Computed values

Task: estimate the HSE06-D3(BJ)//r²SCAN+rVV10 result for the reaction PH3(g) + Cl* → PH2* + HCl(g) (exchange with a surface group; the two bonds swap partners) at a surface Ge atom on Cl-passivated Ge(111) (1.25 nm² surface cell) (remark: not checked against measurements; a higher saddle may lie on the way; the saddle covers only a later part of the step).
Answer: activation barrier (from the adsorbed state) 1.31 eV, transition-state energy (relative to the separated reactants) 1.15 eV, reverse barrier (from the adsorbed products) 1.35 eV and overall barrier (largest rise from any state to a later one, desorption included) 1.31 eV

Q: What does RPBE//r²SCAN+rVV10 give for the reaction RuCpEt(CO)2 → Ru(C5H5)Et(CO)* + CO* (RuCpEt(CO)2 = dicarbonyl(cyclopentadienyl)(ethyl)ruthenium) on clean (110) facet of Mo (1.12 nm² supercell) (remark: r2SCAN+rVV10 missed its lab check on barriers)?
A: The activation barrier (from the adsorbed state) is 0.09 eV and the transition-state energy (relative to the separated reactants) is -1.25 eV.